First-principles data

alpha-Al2O3 [R-3c], Cl on O's site next to a vacancy of O, charge 0, spin 1/2, about C1 symmetry, nucleus: Al with 5 O at 1.82 to 2.06 Å, 2.56 Å from the atom with the most spin
functional: PBEsol on HSE06 geometries
remark: the isotropic part lacks core polarization
isotropic hyperfine parameter a for ²⁷Al: 448 MHz
²⁷Al anisotropic hyperfine constant b (A∥ = a + 2b): 19.9 MHz

wurtzite AlN [P63mc], C on N's site next to interstitial H, charge +1, spin 1/2, about Cs symmetry, nucleus: Al with 3 N at 1.87 to 1.88 Å and 1 C at 2.00 Å, 2.0 Å from the atom with the most spin
functional: HSE06 hybrid DFT
remark: the isotropic part lacks core polarization
isotropic hyperfine parameter a for ²⁷Al: -20.7 MHz
²⁷Al anisotropic hyperfine constant b (A∥ = a + 2b): -0.22 MHz